DFT results

With r²SCAN, we obtain for intermetallic Ru₂NiAl₄ [R-3m] a ρ_calc of 6.174 g/cm3, a mean nearest-neighbor separation of 2.490 Å, a lattice parameter a of 4.168 Å, a lattice parameter c of 19.77 Å and a mean Ni-site bond distance (CN = 14) of 2.703 Å. With r2SCAN+rVV10, we obtain for Sn3TiSSe7 [Cm] a ρ_calc of 5.432 g/cm3, a mean nearest-neighbor separation of 2.622 Å, a lattice parameter a of 25.32 Å, a lattice constant b of 3.744 Å, a lattice parameter c of 6.573 Å and a β angle of the conventional unit cell of 104.0 °. Calculations on ZnNi5 [Cmmm] with GGA-PBEsol yield a ρ_calc of 9.279 g/cm3, a mean nearest-neighbor separation of 2.446 Å, a lattice parameter a of 3.502 Å, a lattice constant b of 10.49 Å, a lattice parameter c of 3.496 Å and a mean Zn-site bond distance (CN = 12) of 2.487 Å. With GGA-PBEsol, we obtain for Li2NbVS4 [P-6m2] a ρ_calc of 4.045 g/cm3, a mean nearest-neighbor separation of 2.440 Å, a lattice parameter a of 3.268 Å, a lattice parameter c of 12.69 Å and a mean Li-site bond distance (CN = 6) of 2.514 Å.